DFT results

Formula; Symmetry; Method; Bulk modulus B [GPa]
MgPb2SSe2; P-3m1; DFT-PBEsol; 60
Pt3AuAl8; Pm-3m; DFT-PBEsol; 132
NbZrS2Te2; Cm; HSE06+D3(BJ); 44
Cu1 I1 O6 Sr1; P312, #149; SevenNet-0+D3(BJ) (machine-learned potential); 85
Cr1 Ta5; P4/mmm, #123; DFT-PBEsol; 212
Bi1 I1 S2 Zn1; C2/m, #12; DFT-PBEsol; 43
As2 Bi6 La3 Sb1; C2/m, #12; DFT-r2SCAN; 58
Hf1 In1 Mg1 Pd1; F-43m, #216; DFT-PBEsol; 109
Ni1 Sb1 Zr1; P63mc, #186; DFT-PBEsol; 125
Al4 Ba2 Ga3 In1 La2; I4mm, #107; DFT-r2SCAN; 31
Cd4 Hg1 S4 Se1; R3m, #160; Stillinger-Weber (force field); 60
Au3 S2 Te2 V1; Cmm2, #35; PET-MAD-S 1.6 (machine-learned potential); 36
RbTe; Pbam; PET-OMAD-S (machine-learned potential); 15
CoNiZnGe; I-4m2; DFT-PBEsol; 191
CuGeAs2; I-42d; PET-OMAD-S (machine-learned potential); 74
Ba1 Bi1 Li1; P63/mmc, #194; DFT-PBEsol; 30
Ba2 I1 P1; R-3m, #166; PET-OMat-S (machine-learned potential); 24
MgHfF6; R-3; revPBE0+SOC; 71
Ag1 B1 O4 Sn1; I-4, #82; MACE-MPA-0 (machine-learned potential); 81
Co1 Ni2 Pt5; I4/mmm, #139; EAM (force field); 244
CsAlSi; P-6m2; DFT-PBEsol; 32
C1 N2 Ta1 Ti2; Imm2, #44; PET-OMAD-S (machine-learned potential); 262
Br6 In2 K1 Y1; R3, #146; PET-OMat-S (machine-learned potential); 12
Al3 Cu1 Ti4; P4/mmm, #123; EAM (force field); 78
MoRh3Al2; P4/mmm; SevenNet-l3i5 (machine-learned potential); 206
TlIrTe2; P-3m1; DFT-PBEsol; 56
La1 Mg2 Zn3; P6/mmm, #191; DFT-PBEsol; 58
Cd3 In2 S8 Zn2; F222, #22; DFT-PBEsol; 50
Au1 Pd2 Zn3; P4/mmm, #123; DFT-PBEsol; 157
AlCdInO4; R3m; DFT-PBEsol; 163
Mo5 V3; Im-3m, #229; PET-OMat-S (machine-learned potential); 229
Cu1 F1 P1 Sr1; P4/nmm, #129; DFT-PBEsol; 75